Calculated properties

With rev-vdW-DF2, we obtain for SiH3SiH2 adsorbed on Si-terminated CoSi2(111) precovered with 2.7 (Cp) per nm² (1.49 nm² cell) (remark: the layer rearranges into a higher form than its reference, and a lower one may exist; the search may have missed a lower arrangement of the layer) a shortest interfacial Si–Co bond, adsorbate Si to surface Co of 2.25 Å, a shortest adsorbate-surface Si-Si bond length of 2.54 Å, a shortest interfacial H–Si bond, adsorbate H to surface Si of 1.83 Å, a max. Si-H bond length (adsorbate) of 1.64 Å and a d(Si–Si) in the adsorbate of 2.37 Å.

Calculations on rutile TiO2 with 2 Ga for Ti and 1 O vacancy in 8 formula units (lowest arrangement found, (110) film clamped to the lattice of IrO2, space group P1) with GGA-PBEsol (remark: not checked against measurements; for one orientation of the dopants; the film keeps a shear from its dopants' order) yield an in-plane strain imposed via the basal lattice parameter (positive = tensile) of -2.65 % and an εin-plane imposed through lattice constant c (tensile strain positive) of 6.28 %.

With CCSD(T)//ωB97X-D3(BJ), we obtain for the gas-phase dissociative ionization e⁻ + SnMe3(iPr) → SnMe2(iPr)⁺ + CH3 + 2 e⁻ (remark: not checked against measurements) a thermochemical onset at 0 K of 9.25 eV.

Calculations on the sodium–sulfur complex (Na_Zn–S_O) in zinc oxide (charge 0, spin 1/2, about C3v symmetry, nucleus: S with 3 Zn at 2.28 Å and 1 Na at 2.60 Å, part of the defect and with the most spin) with HSE06 (remark: this charge is never the stable one) yield a ³³S nuclear quadrupole coupling constant of -35.1 MHz, an asymmetry of the EFG tensor of 0.00, a spin density integrated over the atom's Voronoi cell of 0.648 electrons, a s contribution to the site's PAW-sphere spin magnetisation of 0.012 electrons and a spin-up minus spin-down p occupation in the atom's PAW sphere of 0.413 electrons.

With PBEsol on HSE06 geometries, we obtain for lithium substituting for aluminum (Li_Al) in aluminum nitride (charge 0, spin 1, about Cs symmetry, nucleus: Al with 4 N at 1.87 to 1.91 Å, 1.91 Å from the atom with the most spin) a quadrupole coupling constant CQ(²⁷Al) of 4.97 MHz and a spin density integrated over the atom's Voronoi cell of 0.003 electrons.

With TASK on r2SCAN+rVV10 geometries, we obtain for a wurtzite Al0.86B0.14N(0001) thin-film capacitor with its top and bottom Ir(111) electrodes shorted together (8 cation planes thick, ordered alloy with zigzag chains of the rarer cation, fcc Ir strained to fit the film, abrupt single-domain model) (remark: the same calculation in HSE06 missed its lab check) an electron injection barrier at the electrode from which the polarization points away of 4.43 eV, an electron Schottky barrier height with polarization pointing toward the interface of 3.66 eV, a depth of the valence-band maximum below the electrode Fermi level (P away from the interface) of 1.65 eV and a p-type Schottky barrier with polarisation pointing towards the interface of 2.42 eV.

Calculations on Si–Ge bond cleavage in Si(GeH3)(OH)2-GeH3 (a cluster model of SiGe) by HF in aqueous solution (no further explicit waters, etchant at 1 mol/L, direct path with no adduct) with DLPNO-CCSD(T)/CBS//B3LYP-D4 plus ωB97M-V/SMD solvation (remark: this method missed its lab check) yield a free energy of the pre-reaction complex with respect to the isolated reactants at 25 °C of 7.3 kJ/mol, an activation free energy with respect to the isolated reactants at 25 °C (Si–Ge scission with Si–F formation and H transfer) of 172.9 kJ/mol and a Gibbs free energy change from the separated reactants to the product complex at 25 °C of -115.7 kJ/mol.

With ωB97M-V//ωB97X-D3(BJ), we obtain for the ligand-exchange pathway from Al(CH3)2Cl + SiCl(CH3)3 to Al(CH3)Cl2 + Si(CH3)4 in the gas phase (remark: not checked against measurements) a heat of reaction ΔH at 298 K of -41.8 kJ/mol, a Gibbs free energy of reaction at 100 °C and 1 bar of -34.5 kJ/mol, a Gibbs free energy of reaction at 200 °C and 1 bar of -32.9 kJ/mol, a Gibbs free energy of reaction at 300 °C and 1 bar of -31.3 kJ/mol and a Gibbs free energy of reaction at 400 °C and 1 bar of -29.7 kJ/mol.

Calculations on an oxygen–yttrium divacancy (V_O–V_Y) in cubic yttrium oxide (charge -2, spin 1/2, on the Y site with 6 O at a mean 2.28 Å, about C1 symmetry, nucleus: Y with 5 O at 2.22 to 2.30 Å, 4.2 Å from the atom with the most spin) with r2SCAN on HSE06 geometries yield a spin density integrated over the atom's Voronoi cell of 0.262 electrons.

Calculations on Ru on the Al site at the coincidence interface between NiAl(110) and Ta-terminated TaN(0001) in the WC structure (one solute atom per 1.51 nm², matched at 13:20 surface cells, rotated by 16.1°, TaN strained by 1.5% and -0.6%) with r²SCAN (remark: this method missed its lab check; an idealized interface, with no sites tried inside the TaN; the host has moments that may be an artifact; the conductor would break within itself first) yield a Rice-Wang change in cleavage work per impurity atom (negative when embrittling), impurity left on the NiAl side of the cleaved interface of 1.46 eV and a ΔW_sep/A, solute on the NiAl fracture surface of 0.16 J m⁻².

Calculations on the reaction Rh(C2H4)2(acac)* → Rh(C2H4)2* + acac* on Rh(111) precovered with 1.3 acac per nm² (1.57 nm² cell, acac: acetylacetonate) with harmonic transition-state theory on rev-vdW-DF2 (remark: this method missed its lab check on clean surfaces' barriers; may be too fast, as any rise to the separated fragments isn't counted) yield a log10 k_fwd (s⁻¹) at 200 °C of 7.4, a log10 k_fwd (s⁻¹) at 300 °C of 8.4 and a log10 k_fwd (s⁻¹) at 400 °C of 9.2.

Calculations on a C atom (bonded to 3 H and C; one of 2 alike) of intact adsorbed acetylacetone (enol) on amorphous HfO2 with 6.7 F per nm² (coverage 0.84 per nm²) with r2SCAN on r2SCAN+rVV10 geometries (remark: one small patch, and a learned potential made the glass; the surface is metastable, as it has a lower form) yield a Q_Bader of C (ground state) of 0.02 e, a final-state partial charge on C from Bader analysis, including the charge of the core hole of -1.16 e, a core-hole-induced increase in the adsorbate's Bader electron count (overestimates CT) of 0.08 and a spread of the C 1s initial-state shifts across like atoms (highest minus lowest) of 0.11 eV.

Calculations on NiCp(NO) adsorbed on Ni-terminated δ-Ni2Si(100) (axes b < a < c) precovered with 2.9 N(CH3)2 per nm² (1.05 nm² cell) with rev-vdW-DF2 (remark: the layer rearranges into a higher form than its reference, and a lower one may exist; an adsorbate's ring lies on the surface, and has nearly left its metal) yield a length of the Ni–N bond in the adsorbed state of 1.84 Å and a length of the N–O bond in the adsorbed state of 1.21 Å.

Calculations on boron substituting for gallium (B_Ga) in ordered Ga0.25Al0.75P [P-43m, No. 215] (an ordered alloy, in the growth that favours it most, with chemical potentials relative to the elements of -0.26 eV for B and -0.35 eV for Ga) with r2SCAN with HSE06 band edges (remark: not checked against measurements) yield an energy of formation for net charge 0 with the electron chemical potential at the VBM of 1.45 eV and an E_form (EF at midgap) of 1.45 eV.

Calculations on a single Al adatom on bare TiC(100) (unreacted with the surface) with RPBE (remark: the same calculation in r2SCAN+rVV10 missed its lab check) yield an adatom binding energy Eb, free-atom reference (positive = bound) of 2.26 eV.

With r2SCAN on HSE06 geometries, we obtain for palladium substituting for gallium (Pd_Ga) in gallium arsenide (charge -1, spin 1, about C3v symmetry, nucleus: Ga with 4 As at 2.42 to 2.46 Å, 4.09 Å from the atom with the most spin, mean of 3 alike) (remark: the ground state is unsure; sensitive to the k-mesh) a spin density integrated over the atom's Voronoi cell of 0.004 electrons.

Calculations on a Si atom (bonded to 3 O at 1.54 to 1.56 Å; 2.2 Å from the defect's centre; 3.6 Å into the amorphous SiO2 from the interface) at an O vacancy (charge +2; 3.1 Å into the amorphous SiO2 from the interface) in a stack of amorphous ZrO2 on an amorphous SiO2 substrate with r2SCAN ΔSCF on HSE06 geometries (remark: atoms' shifts narrowly missed their lab check; one small model of the interface; a final state kept from drawing electrons into an empty level; the frozen core made Si's shifts 12% too large in test molecules) yield a Si 2p BE shift vs. the same atom without the defect of 1.87 eV.

Calculations on rocksalt-structured ZnO with 25% of its cation sites taken by Li and 25% by Al (stress-free, one quasi-random Zn24Li12Al12O48 cell) with GGA-PBEsol (remark: not checked against measurements) yield an a-axis lattice constant of 4.156 Å.

Calculations on Re-doped 2H-MoS2 (P63/mmc) with 3.12% of Mo sites substituted (5.8×10²⁰ cm⁻³) (bulk layered crystal, periodic array of neutral dopants, at the undoped r2SCAN+rVV10 lattice, no spin-orbit coupling) with LAK on r2SCAN+rVV10 geometries (remark: not checked against measurements) yield a ratio of free-electron concentration to dopant concentration of 1.

Calculations on Hf on Ge's site next to Si on Ge's site in alpha-quartz GeO2 [P3121] (charge +1, spin 1/2, about C1 symmetry, nucleus: Hf with 4 O at 1.90 to 2.10 Å, part of the defect, 2.1 Å from the atom with the most spin) with DD-PBE0 on HSE06 geometries (remark: HSE06, which gave the structure, may spread the hole too far) yield a spin density integrated over the atom's Voronoi cell of -0.015 electrons.

With rev-vdW-DF2, we obtain for the band of the C-C stretch of CH bonded to two C and Ru (mixed with the bend of CH bonded to two C and Ru; the higher in wavenumber of 2 such; 2 modes per cell) at the reacting site before the step O-Ru(C5H5)* + H2O + H2O → O-Ru(OH)* + CpH + H2O (earlier: RuCp2 binds at O-H and loses Cp as CpH) on α-cristobalite SiO2(101) with 4.9 single silanols per nm² (1.6 nm² cell) (remark: such values missed their lab check in r2SCAN+rVV10) an intensity-weighted average harmonic wavenumber of 1341 cm^-1.

Calculations on a rhodium substitutional (Rh_Pt) in platinum with GGA-PBEsol (remark: this method missed its lab check) yield an elastic dipole P, with Pij = P δij (positive for expansion of the host) of -2.7 eV.

With HSE06, we obtain for substitutional zinc (Zn_Hf) near the interface in an amorphous HfO2-on-InGaZnO4 stack, both layers amorphous (0.5 Å into the amorphous HfO2 from interface 2, at a site bonded to 8 O) (remark: one site in one model; involves a charge at which the stack's own anions bond to each other; not converged with the cell's size; this method missed its lab check; includes rebonding) a configuration coordinate displacement ΔQ for the 0/-2 transition of 18.1 amu^½ Å.

Calculations on an In atom (with a share of the trapped electrons; neighbours O at 2.17, 2.18 and 2.19 Å; nearest metal Zn at 3.01 Å; 1.89 Å from the defect) at an O vacancy with one H 2.7 Å away (charge -1; as H on metal; the missing O was bonded to 4 In; the metals nearest to the vacant site are In at 1.9 Å, In at 2.3 Å, In at 2.6 Å, In at 2.7 Å and In at 2.8 Å) in amorphous In-Ga-Zn oxide (In:Ga:Zn = 3:1:1) with LAK on r2SCAN geometries (remark: such values missed their lab check, which had only other elements; a learned potential made the glass; it may ionize in a larger cell; metals trap two of the electrons, and in HSE06 such forms are almost never as stable as charge +1) yield a C_Q(¹¹⁵In) of -255 MHz and an asymmetry ηQ of the quadrupole coupling tensor of 0.17.